Simulation summary

According to ωB97X-D3(BJ), the gas-phase protolysis Al(C2H5)3 + HCl → Al(C2H5)2Cl + C2H6 has a reaction entropy at 298 K and 1 bar of 3.8 J/(mol K) and a zero-point contribution to the reaction enthalpy of 14.7 kJ/mol. At the DFT-LDA level, polar orthorhombic (Pca21) ZrO2 with N on 1.56% of the anion sites and F on 1.56% of the anion sites (relaxed lattice, Zr$_{32}$O$_{62}$NF simulation cell) (remark: not checked against measurements) shows a Hill bulk modulus of 226 GPa and a Hill shear modulus of 109 GPa. At the PBEsol on r2SCAN geometries level, Pt impurity in pentatitanium trisilicide (Ti$_5$Si$_3$) in P6$_3$/mcm (rich conditions defined by equilibrium with the elemental solids or by vacancy formation energies falling to zero, other intermetallic or compound phases disregarded) (remark: the same calculation in r2SCAN missed its lab check; a lower electronic state may exist; this route is in doubt) shows an equilibrium activation energy of diffusion by Ti vacancies, from its most stable site (Ti-rich) of 7.20 eV and an equilibrium activation energy of diffusion by Ti vacancies, from its most stable site (Si-rich) of 3.95 eV. According to r2SCAN+rVV10, a free-standing (101) slab of polar orthorhombic (Pca21) ZrO$_2$ with 8 cation layers (polar c axis, +3% in-plane biaxial strain, 1 OH⁻ on the P+ face and 1 H⁺ on the P− face per 39 Å²) (remark: not checked against measurements) has a mean bond length of O bound to 2 cations (at the polarization's positive face) of 1.99 Å, a mean Bader charge of O bound to 2 cations (at the polarization's positive face) of -1.23 e, a mean bond length of O bound to 3 cations (at the polarization's positive face) of 2.14 Å, a mean Bader charge of O bound to 3 cations (at the polarization's positive face) of -1.31 e, a mean bond length of OH bound to 1 cation (at the polarization's positive face) of 1.94 Å and a mean Bader charge of OH bound to 1 cation (at the polarization's positive face) of -0.63 e. According to rev-vdW-DF2, CH3C(O)O adsorbed on Ru(10-11) has a net Bader charge on the adsorbate of -0.55 e, a work function change on adsorption (one adsorbate per 0.93 nm²) of -0.65 eV and a highest harmonic wavenumber of the adsorbate of 3073 cm-1. At the r2SCAN+rVV10 level, Ag_3 cluster on Si(100)-(2×1) with H on both dimer atoms, one apiece (most stable three-dimensional or standing geometry) shows a shortest Ag-Ag distance within the cluster of 2.65 Å, a shortest distance to a surface Si atom of 2.62 Å, a net Bader charge on the cluster of 0.00 e, a net Hirshfeld spin moment on the cluster of 0.3 μB and an adhesion energy against the free cluster frozen in this shape (positive if bound) of 2.01 eV. According to PBE0-D3(BJ), the gas-phase reaction PdCl2(cod) → PdCl2 + cod (cod: 1,5-cyclooctadiene) (remark: not checked against measurements; spin-orbit coupling is treated only roughly) has a bond dissociation enthalpy at 298 K of 267.1 kJ/mol and a reaction entropy at 298 K and 1 bar of 195 J/(mol K). According to optB88-vdW//rev-vdW-DF2, AlHF adsorbate on Al-terminated γ-TiAl (110) (remark: the same calculation in rev-vdW-DF2 missed its lab check) has a formation energy (against Al(s) and HF(g)) of -2.40 eV. According to r2SCAN+rVV10, one cobalt atom on free-standing monolayer 1H-WSe$_2$ with oxygen in place of one selenium of the upper face (adsorption site on approach from below) (remark: this method missed its lab check) has a height above the sheet's mid-plane of -2.59 Å. According to ωB97M-V/SMD//B3LYP-D4, the fourth intermediate in the aqueous oxidation of the Ge-Te bond of GeH2(OH)-TeGeH3 (a cluster model of GeTe) by H2O2 (3 further explicit waters, etchant at 1 mol/L, multistep oxidation; at this point: with the bond whole after the oxidant has split) has a Ge-Te Wiberg bond order (bond to the leaving group) of 0.86, an intrinsic atomic orbital charge on the central Ge of 0.79 e and an intrinsic atomic orbital charge on the leaving Te of 0.92 e. According to RPBE on rescaled r2SCAN geometries, a freestanding 0.45 nm thick membrane with (110) surface orientation, made of moly disilicide (MoSi$_2$) in I4/mmm (thickness of 2 atomic planes) has a density of states at the Fermi level of 0.664 states/(eV atom). At the PBE0-D3(BJ)//ωB97X-D3(BJ) level, the gas-phase dissociative electron attachment e⁻ + TiClBr → TiBr⁻ + Cl (remark: not checked against measurements) shows a thermochemical threshold energy at 0 K of 3.90 eV. According to RPBE, F at the Σ9 (221)[1-10] symmetric tilt grain boundary in fcc Cu (one solute atom per 0.77 nm²) (remark: only its sign in r2SCAN was checked against measurements) has a Rice-Wang change in the work of separation per solute atom (negative if embrittling) (solute left where the cleavage finds it) of -1.52 eV. According to optB88-vdW//r2SCAN+rVV10, the reaction OH* + MeSH → SMe* + H2O (MeSH = methanethiol) on methylated amorphous SiO2 (a model of SiOCH), with 2.8 Si-CH3 and 1.4 OH per nm² (1.45 nm² cell) (remark: r2SCAN+rVV10 missed its lab check on barriers; one patch of a glass that a learned potential made; the slab may have a lower form) has an activation barrier (from the adsorbed state) of 1.66 eV and a transition-state energy (relative to the separated reactants) of 1.00 eV. According to r2SCAN meta-GGA, an O atom (bonded to 2 In and 2 Ga; 3.15 Å from the defect) at an O vacancy holding one H (charge +1; as H on metal; the missing O was bonded to 3 Ga; nearest metals Ga at 1.8 Å, Ga at 2.2 Å, Ga at 2.3 Å, Ga at 2.8 Å and Ga at 3.4 Å) in amorphous In-Ga oxide (In:Ga = 1:5) (remark: not checked against measurements; a learned potential made the glass; without the cell's charged background, about 0.2 eV higher per unit of positive charge; with the core hole its sign may differ) has an initial-state O 1s binding-energy shift (relative to its element's mean in the defect-free film) of 0.12 eV and an initial-state O 1s binding-energy shift (relative to the same atom without the defect) of 0.04 eV. According to r2SCAN+rVV10, an adsorbed W monomer on Mo(110) with a quarter monolayer of W alloyed into the top layer (remark: not checked against measurements; the added element's arrangement is assumed) has a hopping diffusion barrier in the easiest direction of 0.790 eV. According to harmonic transition-state theory on RPBE//rev-vdW-DF2, the surface reaction NH$_2$* + O* ⟶ NH* + OH* on the Al/Ni-terminated NiAl(110) slab has a log10 of the backward rate constant in s⁻¹ (300 °C, per site at unit coverages) of 5.4. At the PBE0-D3(BJ)//ωB97X-D3(BJ) level, the gas-phase dissociation HfF4(NMe3) → HfF3(NMe3) + F (remark: not checked against measurements) shows a bond dissociation energy at 0 K of 6.86 eV. At the LAK level, interstitial oxygen in a stack of amorphous Al$_2$O$_3$ sandwiched between Pt(111) electrodes (located in the electrode at a distance of 3.9 Å from interface #1, areal concentration 9.9×10¹³ cm⁻²) (remark: one site in one model; includes a wider rearrangement of the stack; run without spin; not checked against measurements) shows a formation energy at the electrode's Fermi level (against O2 molecules) of 0.89 eV. At the transition-state theory on HSE06-D3(BJ)//r2SCAN+rVV10 level, the reaction Mo(CO)6 → Mo(CO)5* + CO on amorphous WO$_3$ with 4.1 OH/nm² (model of the native oxide on W) (supercell area 1.46 nm², p$_{gas}$ = 10 Pa) (remark: r2SCAN+rVV10 missed its lab check on sticking probabilities; an approximate top, which may be no true saddle; one patch of a glass that a learned potential made) shows a log10 of the net rate per site in s⁻¹, ignoring competing reactions (150 °C) of -8.5, a log10 of the net rate per site in s⁻¹, ignoring competing reactions (250 °C) of -6.8, a log10 of the net rate per site in s⁻¹, ignoring competing reactions (350 °C) of -5.7 and a log10 of the net rate per site in s⁻¹, ignoring competing reactions (450 °C) of -4.8. According to B3LYP-D4/C-PCM with 12 explicit outer waters, aqueous-phase [WO(HO$_2$)(H$_2$O$_2$)(O$_2$)(OH)] (roughly pentagonal bipyramidal, singlet, ligand bound by 3 O and 2 OH, protonated at O and coordinated O ×2; ligand, in any protonation state: peroxide) has a mean bond length from W to the ligand's O of 1.966 Å, a mean bond length from W to the ligand's OH of 2.275 Å, a mean bond length from W to oxo of 1.717 Å, a mean bond length from W to hydroxide of 1.891 Å, a number of hydrogen bonds donated to the outer waters of 3 and a number of hydrogen bonds accepted from the outer waters of 3. At the r2SCAN-D4/SMD//B3LYP-D4 level, the aqueous reaction CH3COOH + Si(OH)2(OSiH3)2 → Si(OH)2(OSiH3)(OC(O)(CH3)) + SiH3(OH) (undissociated molecules at 1 mol/L in pure water, no explicit solvent) (remark: checked against only a few measurements) shows a Gibbs energy of reaction at 25 °C of 28.1 kJ/mol. At the r2SCAN on r2SCAN+rVV10 geometries level, a surface N atom (bonded to 2 Si, and to In of the adsorbate; 1.5 Å below the adsorbate-free surface's top heavy atom) beside the adsorbed product of the step N-InMe2* + NH3 → N-InMe(NH2)* + CH4 (earlier: InMe3 binds at N-H and loses Me as CH4) on β-Si3N4(0001) with 6.0 NH2 and 6.0 NH per nm² (coverage 0.67 per nm²) (remark: the product may have lower forms) shows a Bader charge of N (ground state) of -2.13 e and a Bader charge of N (with the core hole, counting its charge) of -1.63 e. At the ωB97X-D3(BJ) level, gaseous Al2Cl6⁺ (doublet, cation of: aluminium trichloride dimer) shows a Al-Al distance of 3.090 Å and a shortest Al-Cl distance of 2.044 Å. At the ωB97M-V/SMD//B3LYP-D4 level, H$_3$O⁺-assisted cleavage of the Si–O bond by HF in water for the Si(OH)$_2$F-OSi(OH)$_3$ cluster model of SiO$_2$ (associative reaction path, 1 M etchant as a preformed complex, 3 added explicit waters) (remark: this method missed its lab check) shows a Gibbs energy of the product complex relative to the separated reactants (25 °C) of 17.4 kJ/mol. At the HSE06 on r2SCAN geometries level, an O atom (bonded to 1 In, 1 Ga and 1 Zn; 3.90 Å from the defect) at an O vacancy (charge 0; the missing O was bonded to 2 In and 2 Zn; nearest metals Zn at 1.6 Å, Zn at 1.9 Å, In at 2.1 Å, In at 2.5 Å and Ga at 3.4 Å) in amorphous InGaZnO_x (In/Ga/Zn molar ratio 2/1/1) (remark: such values missed their lab check; a learned potential made the glass; the sign means little, as η is near 1) shows a quadrupole coupling C_Q of ¹⁷O of 4.46 MHz. At the B2GP-PLYP-D3(BJ)//ωB97X-D3(BJ) level, the gas-phase dissociative ionization e⁻ + Ni(CO)2(NMe3) → Ni(CO)2⁺ + NMe3 + 2 e⁻ (remark: not checked against measurements; the double hybrid and the other functionals disagree) shows a thermochemical threshold energy at 0 K of 10.38 eV. At the r2SCAN on r2SCAN+rVV10 geometries level, a Cl atom (in Cl3Hf; bonded to Hf, and to Hf of the surface; Cl-Hf 2.58 Å, Cl-surface Hf 2.73 Å) of the adsorbed product of the step O-H* + HfCl4 → O-HfCl3* + HCl on hydroxylated m-HfO$_2$($\bar{1}$11) slab with 2.3 singly coordinated and 2.3 bridge-bonded OH groups per nm² of surface (adsorbed at a surface density of 0.76 × 10¹⁴ per cm²) (remark: the product may have lower forms) shows a Bader charge of Cl (ground state) of -0.69 e, a Bader charge of Cl (with the core hole, counting its charge) of 0.04 e and an adsorbate's gain of Bader electrons with the core hole (which overstates the charge transfer) of 0.22. According to r2SCAN meta-GGA, the Σ77 (8-23)[11-2] symmetric tilt grain boundary in CsCl-type RhAl (remark: not checked against measurements) has a grain boundary energy of 1.677 J/m² and an excess volume per area of 0.47 Å. According to r2SCAN meta-GGA, slip by 1/6[11-2] on (111) in GaAs in F-43m (in the glide set, beside an intrinsic fault, as in twinning) (remark: not checked against measurements) has a unstable stacking fault energy (relaxed only along the normal, relative to the perfect crystal) of 1360 mJ/m², a fraction of the slip at the energy's maximum (relaxed only along the normal) of 0.5, a greatest restoring stress (relaxed only along the normal) of 18.64 GPa and a fault energy after the whole slip (relaxed only along the normal, relative to the perfect crystal) of 49.4 mJ/m². At the PBE0-D3(BJ)//ωB97X-D3(BJ) level, gaseous InMe3(NMe3) (name: trimethyl(trimethylamine)indium) (remark: not checked against measurements) shows a vertical ionization energy of 8.13 eV and an adiabatic ionization energy of 7.22 eV. According to HSE06 hybrid DFT, interstitial H near SiO$_2$ on the (0001) and (000-1) faces of 4H-SiC (1.2 Å into the amorphous SiO2 from interface 1, the Si face, (0001), of 4H-SiC against SiO2, bonded to 1 C at charge +2, bonded to 1 Si at charge -1) (remark: one site in one model) has a net spin moment (charge state +2) of 1 μB, a length of the H atom's shortest bond, to C (charge state +2) of 1.084 Å, an intrinsic atomic orbital (IAO) charge of the H atom (charge state +2) of 0.21 e and a largest Hirshfeld spin of one atom, on C (charge state +2) of 0.69 μB.